{"compound": "monoclinic PbCdSe₂", "space_group": "C2/m", "method": "PET-MAD-S 1.6 (machine-learned potential)", "remark": "without LO-TO splitting", "top zone-centre optical mode [cm⁻¹]": 156}
{"compound": "Ir5GaAl4", "space_group": "P4/mmm", "system": "+3% shear strain between [110] and [001]", "method": "LDA", "density of states within about 0.2 eV of the Fermi energy [states/eV per atom]": 0.310}
{"compound": "trigonal ordered Hf₀.₅Zr₀.₅S₀.₂₅Se₁.₇₅", "space_group": "P3m1", "method": "r2SCAN+rVV10", "calculated VBM–CBM gap [eV]": 0.61}
{"compound": "CrPt2", "space_group": "Cm", "method": "r2SCAN", "remark": "doubtful", "atomic volume [Å³/atom]": 15.2}